Computed values

According to PET-OMAD-S (machine-learned potential), rhombohedral Ta7Ag6 (space group R-3m) (remark: without LO-TO splitting) has a maximum zone-center phonon frequency (no LO-TO splitting) of 329 cm-1.
At the PBEsol level, orthorhombic InAlPAs (space group Pmm2) (remark: without LO-TO splitting) shows a maximum zone-center phonon frequency (no LO-TO splitting) of 399 cm-1.
According to PBEsol, orthorhombic YCoAlGa (space group Cmc21) (remark: without LO-TO splitting) has a maximum zone-center phonon frequency (no LO-TO splitting) of 321 cm-1.
According to r2SCAN, tetragonal Ag5HCl4 (space group I4/mmm) (remark: without LO-TO splitting) has a maximum zone-center phonon frequency (no LO-TO splitting) of 1641 cm-1.
At the rVV10 level, orthorhombic C8O4Te2 (space group Pnnm) (+3% biaxial strain in the (001) plane, other dimensions held) (remark: without LO-TO splitting) shows a maximum zone-center phonon frequency (no LO-TO splitting) of 1735 cm-1.
At the EAM (force field) level, tetragonal Co8Ag (space group I4/mmm) (remark: without LO-TO splitting) shows a maximum zone-center phonon frequency (no LO-TO splitting) of 270 cm-1.
At the MACE-MPA-0 (machine-learned potential) level, HfZr3Co4Pd4In4 (space group P-43m) (remark: without LO-TO splitting) shows a maximum zone-center phonon frequency (no LO-TO splitting) of 183 cm-1.
According to PBEsol, Zn2InSb2 (space group I4/mmm) (remark: without LO-TO splitting) has a maximum zone-center phonon frequency (no LO-TO splitting) of 170 cm-1.
According to MACE-MPA-0 (machine-learned potential), SrIn5O8 (space group F-43m) (remark: without LO-TO splitting) has a maximum zone-center phonon frequency (no LO-TO splitting) of 568 cm-1.
According to EAM (force field), TiAg5 (space group P4/mmm) (remark: without LO-TO splitting) has a maximum zone-center phonon frequency (no LO-TO splitting) of 223 cm-1.
According to PET-OMat-S (machine-learned potential), tetragonal LaCo6As2 (space group P4/mmm) (remark: without LO-TO splitting) has a maximum zone-center phonon frequency (no LO-TO splitting) of 287 cm-1.
According to PBEsol, rhombohedral SrRhCl6 (space group R-3m) (remark: without LO-TO splitting) has a maximum zone-center phonon frequency (no LO-TO splitting) of 339 cm-1.
According to PET-MAD-S 1.6 (machine-learned potential), Ti6IrCu (space group I4/mmm) (remark: without LO-TO splitting) has a maximum zone-center phonon frequency (no LO-TO splitting) of 267 cm-1.
According to MACE-MPA-0 (machine-learned potential), Co5Al7 (space group Amm2) (remark: without LO-TO splitting) has a maximum zone-center phonon frequency (no LO-TO splitting) of 350 cm-1.
According to MACE-MPA-0 (machine-learned potential), orthorhombic Rh3Co13 (space group Cmm2) (remark: without LO-TO splitting) has a maximum zone-center phonon frequency (no LO-TO splitting) of 273 cm-1.
At the PET-OMat-S (machine-learned potential) level, Au2SnBi (space group Pmmn) (remark: without LO-TO splitting) shows a maximum zone-center phonon frequency (no LO-TO splitting) of 158 cm-1.